Computed values

1. wurtzite zinc oxide [P6$_{3}$mc, hexagonal], point defect Va$_{Zn}$, charge +1, spin 3/2, about C3v symmetry, nucleus: Zn with 4 O at 1.94 to 2.01 Å, 2.01 Å from the atom with the most spin, mean of 3 alike: r2SCAN on HSE06 geometries ⁶⁷Zn electric quadrupole coupling e²qQ/h 12.4 MHz, ∫(ρ↑ − ρ↓) dV over the atom's Voronoi cell 0.018 electrons
2. InGaZnO$_{4}$ (IGZO) [P2/m, monoclinic], N$_{O}$–Li$_{Zn}$ center, Ga and Zn ordered in rows, charge -1, spin 1/2, on the O site with 2 Ga and 2 Zn at a mean 2.03 Å, about Cs symmetry, nucleus: Zn with 1 N at 1.96 Å and 3 O at 1.98 to 2.05 Å, 1.96 Å from the atom with the most spin: hybrid DFT (HSE06) ⁶⁷Zn electric quadrupole coupling e²qQ/h -16.5 MHz, asymmetry parameter η 0.27, ∫(ρ↑ − ρ↓) dV over the atom's Voronoi cell 0.003 electrons, site-projected net spin of s character (PAW sphere) -0.007 electrons, p contribution to the site's PAW-sphere spin magnetisation -0.006 electrons, d contribution to the site's PAW-sphere spin magnetisation 0.012 electrons